{"compound": "Ni₂RuZnN", "space_group": "P4/mmm", "method": "r2SCAN meta-GGA", "bulk elastic modulus [GPa]": 232}
{"compound": "Cu₃ZnCo₄O₁₂", "space_group": "Im3̄", "method": "r2SCAN+U", "CIELAB lightness L*": 66, "CIELAB a*": -2, "b* (CIELAB color)": 0.00, "C* value in CIELAB color space": 2}
{"compound": "Li2YScS4", "space_group": "P2/m", "method": "r2SCAN meta-GGA", "avg. Bader vol. (Li) [Å^3]": 3.8, "avg. Bader vol. (Y) [Å^3]": 13.8, "avg. Bader vol. (Sc) [Å^3]": 10.2, "avg. Bader vol. (S) [Å^3]": 30.5}
{"compound": "Ba8In2Sn", "space_group": "C2/m", "method": "r2SCAN meta-GGA", "remark": "metallic, and in good metals electrons carry most of the heat", "B/G": 1.63, "longitudinal speed of sound [km/s]": 2.40, "transverse acoustic velocity [km/s]": 1.39, "mean sound speed [km/s]": 1.55, "θ_Debye [K]": 128, "minimum lattice thermal conductivity [W m-1 K-1]": 0.22}